Simulation summary

r2SCAN meta-GGA run on zirconium digermanide (Fddd) finished: magnitude of CQ(Ge) = 56.9 MHz, highest-frequency Ge NQR line = 9.35 MHz
r²SCAN+rVV10 run on C12H18ClNO2 (P2_1) finished: magnitude of CQ(Cl) = 6.04 MHz, highest-frequency Cl NQR line = 3.17 MHz
r²SCAN+rVV10 run on Tl3Bi2CrTe6 (C2/m) finished: magnitude of CQ(Cr) = 2.27 MHz, highest-frequency Cr NQR line = 1.14 MHz
r2SCAN meta-GGA run on Sr2MgPd2 (Fdd2) finished: magnitude of CQ(Mg) = 9.20 MHz, highest-frequency Mg NQR line = 2.75 MHz, electric field gradient (EFG) Vzz at palladium nuclei = -10.4 ×10²¹ V/m², asymmetry parameter of the electric field gradient at Pd = 0.30, magnitude of CQ(Pd) = 166 MHz, highest-frequency Pd NQR line = 49.0 MHz
r2SCAN meta-GGA run on double perovskite NaGdMgWO6 finished: magnitude of CQ(Gd) = 352 MHz, highest-frequency Gd NQR line = 176 MHz, electric field gradient (EFG) Vzz at magnesium nuclei = 0.22 ×10²¹ V/m², asymmetry parameter of the electric field gradient at Mg = 0.66, magnitude of CQ(Mg) = 1.04 MHz, highest-frequency Mg NQR line = 0.291 MHz
r²SCAN+rVV10 run on C10H14N2O6S2 (P2_1/c) finished: magnitude of CQ(S) = 1.78 MHz, highest-frequency S NQR line = 0.965 MHz
r2SCAN meta-GGA run on LaIrSb (P-62m) finished: magnitude of CQ(Sb) = 176 MHz, highest-frequency Sb NQR line = 52.3 MHz
r2SCAN meta-GGA run on Ca2NiZn3Ge4 (P-4m2) finished: magnitude of CQ(Ni) = 3.36 MHz, highest-frequency Ni NQR line = 1.68 MHz
r2SCAN meta-GGA run on CsHS2O7 (P-1) finished: magnitude of CQ(H) = 0.162 MHz, highest-frequency H NQR line = 0.127 MHz
r2SCAN meta-GGA run on AuBiAs (P3m1) finished: magnitude of CQ(As) = 19.6 MHz, highest-frequency As NQR line = 9.82 MHz
r2SCAN meta-GGA run on Hf2CoSb (P2_1/m) finished: magnitude of CQ(Sb) = 25.5 MHz, highest-frequency Sb NQR line = 7.56 MHz
r2SCAN meta-GGA run on Sc3IrIn3Ge2 (P-62m) finished: magnitude of CQ(In) = 275 MHz, highest-frequency In NQR line = 45.0 MHz, electric field gradient (EFG) Vzz at germanium nuclei = -6.63 ×10²¹ V/m², asymmetry parameter of the electric field gradient at Ge = 0.00, magnitude of CQ(Ge) = 31.4 MHz, highest-frequency Ge NQR line = 5.24 MHz
r2SCAN meta-GGA run on La2PdGa3Al4 (P-4m2) finished: magnitude of CQ(Pd) = 89.3 MHz, highest-frequency Pd NQR line = 26.8 MHz
r2SCAN meta-GGA run on La2Pd4GeAs3 (P-4m2) finished: magnitude of CQ(Ge) = 52.6 MHz, highest-frequency Ge NQR line = 8.76 MHz
r2SCAN meta-GGA run on Y6NiGe2 (P-62m) finished: magnitude of CQ(Ge) = 9.97 MHz, highest-frequency Ge NQR line = 1.66 MHz
r2SCAN meta-GGA run on LaSc2Rh (P4/mmm) finished: magnitude of CQ(Sc) = 1.51 MHz, highest-frequency Sc NQR line = 0.323 MHz, electric field gradient (EFG) Vzz at rhodium nuclei = 0.34 ×10²¹ V/m², asymmetry parameter of the electric field gradient at Rh = 0.00